{"compound": "3C-SiC", "space_group": "F-43m", "system": "B on C's site next to a vacancy of C, in its lowest form at each charge", "method": "DD-r²SCAN", "remark": "not checked against measurements", "relaxation volume (charge -1, Fermi level at the valence band top) [Å³]": 2.9, "relaxation volume (charge -1, Fermi level at the conduction band bottom) [Å³]": 3.2, "slope of the formation energy with tensile biaxial strain in the (001) plane (charge -1, Fermi level at the valence band top, minimum over orientations) [meV/%]": -199, "slope of the formation energy with tensile biaxial strain in the (001) plane (charge -1, Fermi level at the valence band top, maximum over orientations) [meV/%]": 230, "slope of the formation energy with tensile strain under uniaxial stress along [110] (charge -1, Fermi level at the valence band top, minimum over orientations) [meV/%]": -115, "slope of the formation energy with tensile strain under uniaxial stress along [110] (charge -1, Fermi level at the valence band top, maximum over orientations) [meV/%]": 133}
{"compound": "unsaturated bond on a Si atom bonded to three N atoms, close to the interface of Si3N4 on the polar faces of GaN", "system": "1.0 Å into the amorphous Si3N4 from interface 2, the N face, (000-1), of GaN against Si3N4, total charge 0, reaction: Si-H + H2O → Si-OH + H2", "method": "RPBE + transition-state theory with a kT/h prefactor", "remark": "one path at one site in one model; not checked against measurements", "log10 of the zero-point-corrected forward rate per second (at 125 °C)": -6.9, "log10 of the zero-point-corrected forward rate per second (at 400 °C)": 1.4, "log10 of the zero-point-corrected reverse rate per second (at 125 °C)": -4.0, "log10 of the zero-point-corrected reverse rate per second (at 400 °C)": 3.2}
{"compound": "NH_ads → H_ads + N_ads on NbSi2(10-12), Si-terminated", "method": "r²SCAN+rVV10//rev-vdW-DF2", "remark": "the same calculation in rev-vdW-DF2 missed its lab check; the surface itself rearranges", "activation barrier from the adsorbed reactant [eV]": 1.52}
{"compound": "O3 adsorption on clean P4_2/mnm TiO2(110)", "system": "molecular adsorbate, areal density 0.87 nm⁻²", "method": "r²SCAN+rVV10", "remark": "the gap nearly closes, so it's sensitive to the cell and method; depends on the slab's thickness", "adsorption energy (negative if bound) [eV]": -0.90}
{"compound": "amorphous InGaZnO4 (a-InGaZnO4)", "system": "O atom (neighbours Zn at 1.89 Å (which has 3 O), Zn at 1.98 Å (4 O), Zn at 2.00 Å (4 O), Zn at 2.00 Å (4 O)), sample 1, generated by quenching, no defect introduced, smeared by 1 eV, energy axis anchored to the peak position measured for ZnO", "method": "r²SCAN with half a core hole", "remark": "not checked against measurements; a learned potential made the glass", "peak cross-section of the O K-edge absorption (1st of 2 peaks) [Mb]": 1.04, "peak cross-section of the O K-edge absorption (2nd of 2 peaks) [Mb]": 0.48}
{"compound": "a free-standing (101) film of 2 cation layers cut from tetragonal (P42/nmc) Hf0.5Zr0.5O2", "system": "indexed on a 3.6 × 3.6 × 5.2 Å cell, Hf and Zr in alternate planes, bare", "method": "r²SCAN+rVV10", "remark": "the same calculation in HSE06 missed its lab check; the k-mesh can miss a band edge", "ionisation energy (from the bulk band edge, face with the higher vacuum level) [eV]": 7.70, "ionisation energy (from the bulk band edge, face with the lower vacuum level) [eV]": 7.66}
{"compound": "SiOCH, modeled as methylated amorphous SiO2 with 2.8 Si-CH3 and 1.4 OH per nm²", "system": "reaction OH* + AcOH → OAc* + H2O (AcOH = acetic acid), 1.45 nm² supercell, gas pressure 10 Pa", "method": "transition-state theory on ωB97M-V//r²SCAN+rVV10", "remark": "r2SCAN+rVV10 missed its lab check on sticking probabilities; a lower, reacted state exists; one patch of a glass that a learned potential made; the slab may have a lower form", "Arrhenius activation energy of the reaction from the adsorbed state (250 °C) [eV]": 0.85, "log10 of the rate constant of the reaction from the adsorbed state in s⁻¹ (250 °C)": 3.4, "log10 of the reverse rate constant in s⁻¹ (250 °C)": 7.4, "log10 of the reaction probability per collision (250 °C)": -6.5}
{"compound": "pristine TiN (100) facet", "system": "surface Ti atom (bonded to 5 N, and to O of the adsorbate; 0.1 Å below the adsorbate-free surface's top heavy atom) beside intact adsorbed EtCOOH, 0.86 nm⁻² coverage", "method": "RPBE ΔSCF on r²SCAN+rVV10 geometries", "remark": "its lab check passed, but had no case like this; at best metastable, as a reacted form is lower", "core-level Ti 2p3/2 binding-energy shift (relative to the substrate's own line) [eV]": 0.15}
{"compound": "BuPO3H2 adsorbed on Mo(110), with half a layer of O in threefold hollows (2×1)", "system": "molecular adsorbate, areal density 0.55 nm⁻²", "method": "rev-vdW-DF2", "remark": "at best metastable, as a reacted form is lower in r2SCAN+rVV10", "shortest bond from adsorbate O to surface Mo [Å]": 2.18}
{"compound": "iPrOH adsorbed on bare AlN(10-10)", "system": "molecular adsorbate, areal density 1.08 nm⁻²", "method": "r²SCAN+rVV10", "remark": "at best metastable, as a reacted form is lower in r2SCAN+rVV10", "deformation energy of the surface [eV]": 0.13, "deformation energy of the adsorbate [eV]": 0.11, "interaction energy of the deformed adsorbate and surface [eV]": -2.03, "nonlocal dispersion term of the adsorption energy [eV]": -0.27}
{"compound": "adsorbate-free (111) surface of CoSi2 with Si/Co/Si as its top three atomic layers", "system": "Cl atom (bonded to Ti; Cl-Ti 2.24 Å) of intact adsorbed TiCl4, 0.91 nm⁻² coverage", "method": "PBEsol ΔSCF on r²SCAN+rVV10 geometries", "remark": "its lab check passed, but had no case like this; at best metastable, as a reacted form is lower", "core-level Cl 2p3/2 binding energy (from the Fermi level, calibrated to one measured line) [eV]": 197.97}
{"compound": "reaction Ru(dmbd)(CO)3* + O* → Ru(CH3C(CH)C(CH2)CH3)(CO)3* + OH* on Ru(0001) precovered with 5.0 O per nm²", "system": "1.59 nm² cell, dmbd: 2,3-dimethylbutadiene", "method": "rev-vdW-DF2", "remark": "this method missed its lab check on clean surfaces' barriers; the clean surface's cell may differ in width", "energy of the transition state less that on the clean surface, both relative to the gas [eV]": 0.86}
{"compound": "cleavage of the In–O bond by aqueous H2PO4⁻ in the In(OH)2(H2O)-OIn(OH)2(H2O) cluster model of In2O3", "system": "microsolvated by 3 additional H2O, etchant at 1 M, associative route (new group binds the metal first), not the lowest identified", "method": "ωB97M-V/SMD//B3LYP-D4", "remark": "this method missed its lab check; rough, as a constrained structure stands in for a saddle; the metal has fewer neighbors than in many solids, so may react far more easily than its film; the metal may hold too few waters; ωB97M-V's barriers on metals are below measured ones; forms with a further bridge, which can be much lower, were left out", "Gibbs energy barrier at 25 °C (largest rise from the reactants or any minimum reached first) [kJ/mol]": 46.8}
{"compound": "first transition state (TS1) for breaking the Si-N bond of the Si3N4 model cluster Si(NHSiH3)2(OH)-NHSiH3 with OH⁻(aq)", "system": "3 further explicit waters, etchant at 1 mol/L, associative path; at this point: Si-O forms", "method": "ωB97M-V/SMD//B3LYP-D4", "Si-N Wiberg bond order (bond to the leaving group)": 0.76, "intrinsic atomic orbital charge on the central Si [e]": 1.75, "intrinsic atomic orbital charge on the leaving N [e]": -1.18, "Si-O Wiberg bond order (forming bond)": 0.17}
{"compound": "gaseous WF5(OSiMe3)⁺", "system": "doublet, cation of: pentafluoro(trimethylsiloxo)tungsten", "method": "ωB97X-D3(BJ)", "largest F-W-O angle [degrees]": 176}
{"compound": "non-crystalline HfO2 with 6.7 surface OH groups per square nanometer", "system": "reaction O-H* + HfCp2Cl2 → O-Hf(C5H5)Cl2* + CpH (HfCp2Cl2 = dichlorobis(cyclopentadienyl)hafnium) at a full inhibitor layer of bis(dimethylamino)dimethylsilane (bound by SiMe2(NMe2)2 + H* → SiC4H12N* + C2H7N; 1.7 per nm²), less one molecule per cell,, 1.19 nm² periodic slab model", "method": "HSE06-D3(BJ)//r²SCAN+rVV10", "remark": "not checked against measurements; from a constrained structure, not a true saddle; one patch of a glass that a learned potential made", "transition-state energy (relative to the separated reactants) [eV]": 0.77, "activation barrier (from the adsorbed state) [eV]": 2.38, "shift of the transition-state energy by the inhibitor (inhibited less uninhibited surface, each at its best site) [eV]": 1.60}